Simulation summary

When the [11-2]-oriented open step on the titanium-terminated (111) face of cubic titanium(III) nitride (TiN) [#225] (unreconstructed single-layer step, (243) vicinal, 8.9 Å terraces, second-lowest-energy PBEsol edge termination at midway chemical potentials, least-coordinated atom Ti with 2 neighbours, stoichiometric) is calculated with LDA on rescaled PBEsol geometries (remark: the same calculation in r2SCAN+rVV10 missed its lab check; the unreconstructed terrace may be unstable against steps), the step energy per repeat unit along the edge is 769 meV and the step energy per unit length is 150.1 meV/Å.
We ran LDA on rescaled PBEsol geometries on the [-12-10] step (for a miscut toward (0001)) on the (10-11) surface of hexagonal cobalt metal (Co) [#194] ((10-12) vicinal slab, no reconstruction, step height 1 layer, terrace width 5.5 Å, short first interlayer spacing on the terrace, second-lowest-energy step-edge termination (PBEsol), minimum coordination number 7 at Co) (remark: the same calculation in r2SCAN+rVV10 missed its lab check; depends on the convention for the terraces' area, here their perpendicular projection) and found that its step energy per repeat unit along the edge is 322 meV and its step energy per unit length is 132.4 meV/Å.
When the step along [001] on the (110) surface of RuAl [Pm-3m] (unreconstructed, one layer high, from the vicinal (320) surface with terraces 10.5 Å wide, lowest-energy edge termination in PBEsol at midway chemical potentials, whose least coordinated atom is Al with 8 neighbours, with 0.5 more Al atoms per period than the crystal and its terraces would have) is calculated with PBEsol (remark: the same calculation in r2SCAN+rVV10 missed its lab check; the unreconstructed terrace may be unstable against steps), the E_step per period (Ru-rich, μ_Ru = μ of pure Ru) is -5 meV.
When the step running along the [1-10] direction on the (110) facet of moly disilicide (MoSi₂) (C11b structure, unreconstructed single-layer step on the vicinal (3 3 -2) surface, 11.7 Å terraces, second-lowest-energy edge termination (PBEsol, midway chemical potentials), least-coordinated atom Si with 5 neighbours, stoichiometric) is calculated with PBEsol (remark: the same calculation in r2SCAN+rVV10 missed its lab check), the step energy per repeat unit along the edge is 757 meV and the step energy per unit length is 167.8 meV/Å.
When the [11-2]-oriented open step edge on the (111) face of cubic platinum (Pt) [#225] (obtained from the unreconstructed stepped (132) surface with single-layer steps and 5.5 Å terraces) is calculated with LDA on rescaled PBEsol geometries (remark: the same calculation in r2SCAN+rVV10 missed its lab check), the step energy per repeat unit along the edge is 949 meV and the step energy per unit length is 198.6 meV/Å.
We ran r2SCAN+rVV10 on rescaled PBEsol geometries on the open step along [11-2] on the (111) surface of NiSi2 (fluorite structure, unreconstructed, terrace ending in a whole Si-Ni-Si layer, one layer high, from the vicinal (597) surface with terraces 13.3 Å wide, third lowest-energy edge termination in PBEsol at midway chemical potentials, whose least coordinated atom is Ni with 4 neighbours, with 1 fewer Si atom per period than the crystal and its terraces would have) (remark: this method missed its lab check) and found that its formation energy per step period at the center of the chemical potential range bounded by the pure elements is 1340 meV, its formation energy per unit length of step edge (chemical potentials centered between the pure-element bounds) is 203.6 meV/Å, its E_step per period (Ni-rich, μ_Ni = μ of pure Ni) is 1069 meV and its E_step per period (Si-rich, μ_Si = μ of pure Si) is 1612 meV.
When the [11-2]-oriented open step edge on the (111) face of cubic nickel (Ni) [#225] (obtained from the unreconstructed stepped (243) surface with single-layer steps and 7.3 Å terraces) is calculated with LDA on rescaled PBEsol geometries (remark: the same calculation in r2SCAN+rVV10 missed its lab check), the step energy per repeat unit along the edge is 909 meV and the step energy per unit length is 216.7 meV/Å.